r²SCAN predicts that Y3Ga2Si3 [Cmcm] has an electrons per atom (filled shells, Y 4d) of 2.2, a band centre from the Fermi level (filled shells, Y 4d) of -2.33 eV, an electrons per atom (filled shells, Ga 4s) of 1.0, a band centre from the Fermi level (filled shells, Ga 4s) of -7.83 eV, an electrons per atom (filled shells, Ga 4p) of 2.3 and a band centre from the Fermi level (filled shells, Ga 4p) of -3.65 eV.

r²SCAN+U gives Rb2CuCoCl6 [C2/m] an electrons per atom (filled shells, Cl 3p) of 5.6 and a band centre from the valence band top (filled shells, Cl 3p) of -2.14 eV.

r²SCAN+U gives K5 O5 Pu1 [C2/c, no. 15] an electrons per atom (filled shells, O 2p) of 4.9 and a band centre from the valence band top (filled shells, O 2p) of -2.06 eV.

r²SCAN predicts that Hf9Mo4As [P63/mmc] has an electrons per atom (filled shells, As 4p) of 3.8 and a band centre from the Fermi level (filled shells, As 4p) of -4.43 eV.

r²SCAN gives Cs2PtF6 (caesium hexafluoroplatinate(IV)) [P-3m1, no. 164] an electrons per atom (filled shells, Cs 5p) of 6.0, a band centre from the valence band top (filled shells, Cs 5p) of -5.66 eV, an electrons per atom (filled shells, Pt 5d) of 7.4, a band centre from the valence band top (filled shells, Pt 5d) of -3.03 eV, an electrons per atom (filled shells, F 2p) of 5.6 and a band centre from the valence band top (filled shells, F 2p) of -3.17 eV.

r²SCAN predicts that Al1 Ge2 La1 Pd1 [I-4m2, no. 119] has an electrons per atom (filled shells, La 5d) of 2.2, a band centre from the Fermi level (filled shells, La 5d) of -2.89 eV, an electrons per atom (filled shells, La 4f) of 0.2, a band centre from the Fermi level (filled shells, La 4f) of -2.02 eV, an electrons per atom (filled shells, Pd 4d) of 9.3 and a band centre from the Fermi level (filled shells, Pd 4d) of -3.83 eV.

r²SCAN predicts that Au8 Ga2 Sc1 [C2/m, no. 12] has an electrons per atom (filled shells, Sc 3d) of 1.9, a band centre from the Fermi level (filled shells, Sc 3d) of -3.09 eV, an electrons per atom (filled shells, Au 5d) of 9.7, a band centre from the Fermi level (filled shells, Au 5d) of -4.90 eV, an electrons per atom (filled shells, Ga 4s) of 1.4 and a band centre from the Fermi level (filled shells, Ga 4s) of -6.66 eV.

r²SCAN gives O8 Rh3 Zn3 [R-3m, no. 166] an electrons per atom (filled shells, Zn 3d) of 9.9, a band centre from the Fermi level (filled shells, Zn 3d) of -5.53 eV, an electrons per atom (filled shells, Rh 4d) of 7.2, a band centre from the Fermi level (filled shells, Rh 4d) of -2.56 eV, an electrons per atom (filled shells, O 2p) of 5.0 and a band centre from the Fermi level (filled shells, O 2p) of -4.43 eV.

r²SCAN gives Gd2O2Se (gadolinium oxyselenide) [P-3m1, no. 164] an electrons per atom (filled shells, Gd 5d) of 1.4, a band centre from the valence band top (filled shells, Gd 5d) of -3.29 eV, an electrons per atom (filled shells, Gd 4f) of 7.1, a band centre from the valence band top (filled shells, Gd 4f) of -3.78 eV, an electrons per atom (filled shells, O 2p) of 4.9 and a band centre from the valence band top (filled shells, O 2p) of -3.21 eV.

r²SCAN predicts that La6Ni2Rh [P21/c] has an electrons per atom (filled shells, Rh 4d) of 8.3 and a band centre from the Fermi level (filled shells, Rh 4d) of -3.03 eV.

r²SCAN gives Ce1 P2 Pd2 [I4/mmm, no. 139] an electrons per atom (filled shells, P 3p) of 3.5 and a band centre from the Fermi level (filled shells, P 3p) of -4.72 eV.

r²SCAN predicts that Co2 Ir1 Nb1 [P4/mmm, no. 123] has an electrons per atom (filled shells, Nb 4d) of 4.3, a band centre from the Fermi level (filled shells, Nb 4d) of -3.42 eV, an electrons per atom (filled shells, Co 3d) of 7.8, a band centre from the Fermi level (filled shells, Co 3d) of -1.97 eV, an electrons per atom (filled shells, Ir 5d) of 7.9 and a band centre from the Fermi level (filled shells, Ir 5d) of -3.55 eV.

r²SCAN predicts that B2 Bi1 O6 Sc1 [R-3, no. 148] has an electrons per atom (filled shells, B 2p) of 1.0, a band centre from the valence band top (filled shells, B 2p) of -4.85 eV, an electrons per atom (filled shells, O 2p) of 5.0 and a band centre from the valence band top (filled shells, O 2p) of -3.23 eV.

r²SCAN+rVV10 predicts that Br6 Nd4 S3 [C2/c, no. 15] has an electrons per atom (filled shells, Nd 5d) of 1.7, an electrons per atom (filled shells, S 3p) of 4.7, a band centre from the valence band top (filled shells, S 3p) of -1.37 eV, an electrons per atom (filled shells, Br 4p) of 5.4 and a band centre from the valence band top (filled shells, Br 4p) of -2.22 eV.

r²SCAN+rVV10 predicts that ordered Sr1.5Ca0.5NI [Cm, no. 8] has an electrons per atom (filled shells, N 2p) of 4.9, a band centre from the valence band top (filled shells, N 2p) of -0.36 eV, an electrons per atom (filled shells, I 5p) of 5.7 and a band centre from the valence band top (filled shells, I 5p) of -3.25 eV.

r²SCAN gives Ca2 In1 Pt2 Sn3 [Cm, no. 8] an electrons per atom (filled shells, Pt 5d) of 9.1, a band centre from the Fermi level (filled shells, Pt 5d) of -3.74 eV, an electrons per atom (filled shells, In 5s) of 1.3, a band centre from the Fermi level (filled shells, In 5s) of -5.91 eV, an electrons per atom (filled shells, In 5p) of 2.4 and a band centre from the Fermi level (filled shells, In 5p) of -3.24 eV.

r²SCAN predicts that Ba2 Ga1 In4 Sn3 [P-4m2, no. 115] has an electrons per atom (filled shells, Ba 5p) of 6.0, a band centre from the Fermi level (filled shells, Ba 5p) of -14.65 eV, an electrons per atom (filled shells, In 5s) of 1.2, a band centre from the Fermi level (filled shells, In 5s) of -5.76 eV, an electrons per atom (filled shells, In 5p) of 2.1 and a band centre from the Fermi level (filled shells, In 5p) of -3.52 eV.

r²SCAN+rVV10 gives Ag4 Al1 S8 Y3 [C2/m, no. 12] an electrons per atom (filled shells, Ag 4d) of 9.8, a band centre from the valence band top (filled shells, Ag 4d) of -3.20 eV, an electrons per atom (filled shells, Y 4d) of 1.8, an electrons per atom (filled shells, Al 3p) of 1.6, an electrons per atom (filled shells, S 3p) of 4.8 and a band centre from the valence band top (filled shells, S 3p) of -2.96 eV.

r²SCAN gives Fe1 Mn1 Sb1 [Pnma, no. 62] an electrons per atom (filled shells, Mn 3d) of 5.6, a band centre from the Fermi level (filled shells, Mn 3d) of -3.33 eV, an electrons per atom (filled shells, Fe 3d) of 6.9, a band centre from the Fermi level (filled shells, Fe 3d) of -2.60 eV, an electrons per atom (filled shells, Sb 5s) of 1.7 and a band centre from the Fermi level (filled shells, Sb 5s) of -10.35 eV.

r²SCAN gives Hf1 Mg2 Rh3 [P4/mmm, no. 123] an electrons per atom (filled shells, Hf 5d) of 2.9, a band centre from the Fermi level (filled shells, Hf 5d) of -3.16 eV, an electrons per atom (filled shells, Rh 4d) of 8.6 and a band centre from the Fermi level (filled shells, Rh 4d) of -2.40 eV.

r²SCAN predicts that Zr5Au4In [P4/mmm] has an electrons per atom (filled shells, Zr 4d) of 3.1, a band centre from the Fermi level (filled shells, Zr 4d) of -2.00 eV, an electrons per atom (filled shells, Au 5d) of 9.5, a band centre from the Fermi level (filled shells, Au 5d) of -5.16 eV, an electrons per atom (filled shells, In 5s) of 1.1 and a band centre from the Fermi level (filled shells, In 5s) of -6.13 eV.

r²SCAN predicts that Li8La7Ge10 [Cmmm] has an electrons per atom (filled shells, La 5d) of 2.1, a band centre from the Fermi level (filled shells, La 5d) of -1.89 eV, an electrons per atom (filled shells, La 4f) of 0.1, a band centre from the Fermi level (filled shells, La 4f) of -1.19 eV, an electrons per atom (filled shells, Ge 4s) of 1.4 and a band centre from the Fermi level (filled shells, Ge 4s) of -7.85 eV.

r²SCAN+U predicts that Ni5 O24 P6 Te1 [R3, no. 146] has an electrons per atom (filled shells, Ni 3d) of 8.1, a band centre from the valence band top (filled shells, Ni 3d) of -2.82 eV, an electrons per atom (filled shells, P 3p) of 1.0, a band centre from the valence band top (filled shells, P 3p) of -5.33 eV, an electrons per atom (filled shells, Te 5s) of 0.7 and a band centre from the valence band top (filled shells, Te 5s) of -12.14 eV.

r²SCAN predicts that Ge2 O8 Th1 Zr1 [I-4m2, no. 119] has an electrons per atom (filled shells, Th 6d) of 1.3, a band centre from the valence band top (filled shells, Th 6d) of -3.01 eV, an electrons per atom (filled shells, Th 5f) of 0.6, a band centre from the valence band top (filled shells, Th 5f) of -1.93 eV, an electrons per atom (filled shells, Zr 4d) of 1.7 and a band centre from the valence band top (filled shells, Zr 4d) of -3.12 eV.